Calculated properties

Ni-Cu-Sn compound Ni3Cu3Sn2 (Pmm2) by PET-OMat-S (machine-learned potential) => enthalpy of formation -0.08 eV per atom
yttrium barium copper oxide YBa2Cu3O7 (Pmmm) by PBEsol (remark: doubtful) => density of electronic states g(E) within roughly 0.4 eV on either side of the Fermi level 0.326 states/eV per atom
Ta-Ti-Co compound TaTi2Co6 (C222) by r2SCAN => magnetization M 0.57 μB per atom
ordered Zn0.5Hg0.5Se (P-4m2) by PET-OMAD-S (machine-learned potential) (remark: without LO-TO splitting) => top zone-centre optical mode 204 cm^-1